Computed values

We ran BEEF-vdW on MgHf$_2$C (R3m) and found that its N(E) within ~0.2 eV of E$_F$ is 0.639 states/eV per atom and its mean magnitude of the group velocity on the Fermi surface is 3.376 10⁵ m/s.
We ran HSE06 on a 2D form of CoTeBr (C2/m) (5 layers) and found that its ionization potential is 5.59 eV.
When Y$_3$Ag$_3$Si$_2$Ge (10$\bar{1}$0) (P$\bar{6}$2m) (12.1 Å film) is calculated with HSE06 (remark: doubtful: it includes the strain energy of another functional's geometry), the specific surface energy is 1.54 J m⁻².
We ran HSE06+D3 on a sheet of HfNAt (Pmmn) (2 layers) and found that its cleaving energy is 0.20 J m⁻².
We ran PBEsol+D3 on TlAlSe2 (I4/mcm) and found that its formation energy from the elements is -0.77 eV atom⁻¹.
We ran HISS on the (10-11) surface of WN2 (P6422) (11.9 Å film) and found that its conduction band minimum below the vacuum level is 4.56 eV.
We ran PBEsol on TiVN (P2$_1$/c) and found that its formation energy from the elements is -1.30 eV atom⁻¹.
We ran HSE06 on CsVCl$_6$ (010) (C2/m) (13.8 Å film) and found that its computed E$_g$ is 1.98 eV.
When CdSiAsP (I212121) is calculated with PBEsol, the formation energy from the elements is -0.15 eV atom⁻¹.
When Li$_2$BeGeSe$_4$ (I$\bar{4}$) is calculated with vdW-DF3-opt2, the computed E$_g$ is 1.85 eV.
When CsAuF$_6$ (11$\bar{2}$0) (R$\bar{3}$m) (16.1 Å film) is calculated with HSE06, the specific surface energy is 0.07 J m⁻².
We ran PBEsol on Nb$_\text{Mn}$ in L10 PtMn (1 in 16) and found that its mean distance between the dopant and its 12 nearest neighbours is 2.728 angstrom and its volume change per atom is 0.811 %.
We ran mBEEF on Ir3Co (I4/mmm) and found that its N(E) within ~0.2 eV of E$_F$ is 0.874 states/eV per atom, its mean magnitude of the group velocity on the Fermi surface is 4.262 10⁵ m/s, its electron spin polarization in an energy window around E$_F$ is -1.78 % and its maximum atom-resolved spin moment is 1.985 Bohr magnetons.
We ran SG4 on neutral V$_\text{Ba}$ (12-fold site) in Ba$_4$Nb$_3$O$_{10}$ (I4/mmm) (34-atom cell) and found that its N(E) within ~0.4 eV of E$_F$ is 0.219 states/eV per atom.
When Ni$_\text{Pt}$ (4-fold site) in Ca$_2$Pt$_3$AlSi$_4$ (C222) (1 in 9) is calculated with r2SCAN, the substitution energy is 1.24 eV.
When Cu$_2$HfSe$_3$ (P2$_1$/m) is calculated with r2SCAN+D3(BJ), the average distance d$_{avg}$ from Hf to the 10 nearest atoms is 2.780 angstrom.
When BaSr$_2$Si$_3$O$_9$ (R3m) is calculated with PBEsol+D3 (remark: doubtful: it includes the strain energy of another functional's geometry), the enthalpy of mixing ΔH$_{mix}$ from the R$\bar{3}$m end members BaSiO$_3$ and SrSiO$_3$ is 12.42 meV atom⁻¹.
When Ta$_3$Mo$_4$ (I4/mmm) is calculated with PBEsol, the computed E$_g$ is 0.00 eV.
We ran HISS on Cd$_3$HgSe$_4$ (010) (Pmn2$_1$) (14.9 Å film) and found that its ionization potential is 6.45 eV.
We ran LDA on Ge$_\text{As}$ (site 1 of 6) in In$_2$Ga$_5$PAs$_6$ (Cm) (1 in 18) and found that its computed energy separation between the highest filled and lowest empty states is 0.000 eV.
When Mn$_8$Al$_7$As (Fd$\bar{3}$m) (far pair) is calculated with PET-OMat-S (machine-learned potential), the pair interaction energy (negative = attractive) is 0.042 eV.
We ran LDA on Ca$_5$Mg$_4$Y (110) (P4/mmm) (8.2 Å film) (remark: doubtful: it includes the strain energy of another functional's geometry) and found that its specific surface energy is 0.74 J m⁻².
We ran r2SCAN on the (100) surface of CaNiGe (P4/nmm) (6.2 Å film) and found that its computed E$_g$ is 0.00 eV.
When AgInBi (001) (Immm) (11.7 Å film) is calculated with PBEsol, the workfunction is 4.30 eV.